Calculated properties

Task: estimate the PBEsol on HSE06 geometries result for a Te substitutional on As complexed with a Ga monovacancy in zinc-blende GaAs (charge 0, spin 1, about C3v symmetry, nucleus: As with 3 Ga at 2.44 to 2.46 Å, with the most spin, mean of 3 alike) (remark: the ground state is unsure; probably depends on the cell's size; the isotropic part lacks core polarization; in a test radical the isotropic part was over 25% off the all-electron value).
Answer: A_iso(⁷⁵As) 125 MHz and ⁷⁵As anisotropic hyperfine constant b (A∥ = a + 2b) 37.6 MHz

Task: estimate the TASK on r2SCAN geometries result for rutile GeO2 (P42/mnm) containing 1.5×10²¹ cm⁻³ substitutional Cl on O sites (2.08% site fraction) (periodic array of neutral dopants, at the undoped r2SCAN lattice, no spin-orbit coupling) (remark: the same calculation in HSE06 missed its lab check).
Answer: Burstein–Moss shift ΔEBM (undoped host, rigid bands, same electron concentration) 1.458 eV, rigid-band conductivity effective mass of the pure host at the same free-electron density 0.500 m₀ and unscreened plasma energy of the undoped host in the rigid-band approximation at the same electron concentration 2.03 eV

Task: estimate the HSE06 hybrid DFT result for a Mo substitutional on Ga in β-Ga2O3 (charge +2, spin 1/2, on the Ga site with 6 O at a mean 2.00 Å, about Cs symmetry, nucleus: Ga with 4 O at 1.81 to 1.89 Å, 3.37 Å from the atom with the most spin, mean of 2 alike).
Answer: ⁶⁹Ga nuclear quadrupole coupling eQV_zz/h 26.7 MHz, asymmetry parameter η 0.12, spin density integrated over the atom's Voronoi cell 0.007 electrons, PAW-sphere s spin population of the atom 0.004 electrons, PAW-sphere p spin population of the atom 0.005 electrons and d-projected spin magnetization within the atom's PAW sphere 0.001 electrons

Q: What does CCSD(T)//ωB97X-D3(BJ) give for the gas-phase ligand-exchange reaction Ti(CH3)I3 + Al(CH3)3 → Ti(CH3)2I2 + Al(CH3)2I (remark: not checked against measurements)?
A: The reaction enthalpy ΔHr (298 K) is 13.4 kJ/mol.

Task: estimate the RPBE//rev-vdW-DF2 result for the reaction Ru(acac)2(CO)2* → Ru(CH3C(O)CHC(CH2)O)(acac)(CO)2* + H* on Ru(0001) predosed with 5.0 O per nm² (1.59 nm² cell, acac: acetylacetonate).
Answer: ΔETS relative to the clean surface (gas-phase reference for both) 0.65 eV

Q: What does PBE0-D3(BJ)//ωB97X-D3(BJ) give for the gas-phase oxidative-addition pathway from Rh(CH2CHCH2)(CO)2 + H2S to RhH(CH2CHCH2)(SH)(CO)2 (remark: the same calculation in ωB97M-V missed its lab check on activation energies)?
A: The enthalpy of activation at 298 K (singlet pathway, from separated reactants) is 56.1 kJ/mol.

Q: What does r2SCAN+rVV10//rev-vdW-DF2 give for the sublimation Ga2(C6H14NO)2(Me)4(s) → Ga2(C6H14NO)2(Me)4(g) (C6H14NO has SMILES CC(C)N([O-])C(C)C) (molecular crystal, space group P-1, 1 formula unit per primitive cell, hypothetical packing copied from the Al analogue) (remark: the same calculation in rev-vdW-DF2 missed its lab check on differences between like compounds)?
A: The sublimation energy excluding zero-point and thermal contributions is 131.3 kJ/mol and the latent heat of sublimation at 298 K is 128.2 kJ/mol.

Q: What does HISS give for an Al monovacancy complexed with a N monovacancy in w-AlN (net spin 1 μB at charge +3 and 0 μB at charge +2, in a metastable form at charge +2) (remark: the spin is unsure; may be a broken-symmetry spin state; such values missed their lab check)?
A: The photon energy of vertical emission on electron capture at charge +3, if radiative is 4.84 eV, the vertical photoionization energy for electron emission from charge state +2 is 6.50 eV, the vertical PL energy, valence band hole captured by the defect at q = +2 is 0.11 eV and the E_abs for hole photoemission to the valence band from q = +3 (vertical) is 1.78 eV.

Q: What does r2SCAN+rVV10 give for a loss peak (mostly the O-H stretch of hydrogen-bonded OH bonded to two Hf) in the infrared difference spectrum (after less before, reacting groups only, field normal to the surface, 20 cm-1 line width) of the step O-H* + O-HfCl3* → (O)2HfCl2* + HCl (earlier: HfCl4 binds at O-H and loses Cl as HCl; one surface proton had also moved) on hydroxylated monoclinic HfO2(001) (bridging OH density 7.6 nm⁻²) (1.1 nm² cell) (remark: not checked against measurements; the product may have lower forms)?
A: The magnitude of the negative IR difference peak per cell, as the intensity of one line of equal height is 4.5 km/mol.

Task: estimate the r2SCAN meta-GGA result for V_O with added H near the a-ZrO2/a-Al2O3 interface (0.1 Å into the amorphous Al2O3 from interface 1) (remark: one site in one model; not checked against measurements).
Answer: binding energy of H relative to a free H atom (positive if bound), charge state +1 before and after binding 3.70 eV and binding energy of H relative to a free H atom (positive if bound), charge state 0 before and after binding 2.59 eV

Task: estimate the ωB97M-V/C-PCM//B3LYP-D4 result for the aqueous oxidation of the Si-Ge bond of Si(OH)-Ge at a corner of a ten-atom cage cut from silicon and capped with H, as on a (111) face, with Si elsewhere (a cluster model of SiGe) by HO2⁻ (3 further explicit waters, etchant at 1 mol/L, multistep oxidation) (remark: this method missed its lab check).
Answer: Gibbs free energy of the reactant complex relative to the separated reactants at 25 °C -23.0 kJ/mol, activation free energy from the separated reactants to the first transition state (Si–O bond formation) at 25 °C 18.0 kJ/mol, ΔG(separated reactants → intermediate adduct) at 25 °C -20.7 kJ/mol, ΔG(TS2) vs. separated reactants (Ge–O forming, Si–Ge and O–O breaking, 25 °C) 6.0 kJ/mol and ΔGPC relative to isolated reactants (T = 25 °C) -436.5 kJ/mol

Q: What does r2SCAN+rVV10//rev-vdW-DF2 give for the reaction Rh(cyclo[CH2CHCHCHCHCH])(EtCp)* → Rh(EtCp)* + cyclo[CH2CHCHCHCHCH]* on Rh(100) (remark: this method puts whole depositions too far uphill; an adsorbate's ring lies on the surface, and has nearly left its metal)?
A: The ΔEr (each adsorbed species calculated separately) is 0.30 eV.